Computed values

Within harmonic transition-state theory on rev-vdW-DF2, the dissociation of adsorbed BBr into adsorbed B and Br on Mo(111) (remark: this method missed its lab check on barriers; no saddle, as the path falls straight to the products; a reactant or product has no intact minimum) is found to have a log10 of the backward rate constant in site⁻¹ s⁻¹ at 300 °C and unit coverages of -34.0.

the reaction SiH3CH3* → CH3* + SiH3* on Ni/Si-terminated NiSi(111) precovered with 1.9 dmap per nm² (1.54 nm² cell, dmap: 1-dimethylamino-2-propoxide) was studied in harmonic transition-state theory on rev-vdW-DF2 (remark: this method missed its lab check on clean surfaces' barriers; the layer has a lower arrangement that the search missed; a lower path, on which other bonds change too, may exist), where its log10 of the backward rate constant in site⁻¹ s⁻¹ at 300 °C and unit coverages equals -12.4 and its log10 of the probability of reaction per impinging gas molecule at 300 °C, provided the layer does not block it equals -16.3.

the reaction Cu(CH3CH(CH2)CH3)* → Cu* + CH3CH(CH2)CH3* on Al/Cu-terminated θ-CuAl2(101) was studied in harmonic transition-state theory on rev-vdW-DF2 (remark: this method missed its lab check on barriers; the surface itself rearranges; only an estimate, as no saddle converged), where its log10 of the backward rate constant in site⁻¹ s⁻¹ at 300 °C and unit coverages equals 10.1.

the reaction Ru(EtCp)2* → Ru(cyclo[C(CHCH3)CHCHCHCH])(EtCp)* + H* on Ru(10-11) was studied in harmonic transition-state theory on optB88-vdW//rev-vdW-DF2 (remark: the same calculation in rev-vdW-DF2 missed its lab check on barriers; an adsorbate's ring lies on the surface, and has nearly left its metal), where its log10 of the backward rate constant in site⁻¹ s⁻¹ at 300 °C and unit coverages equals -15.0.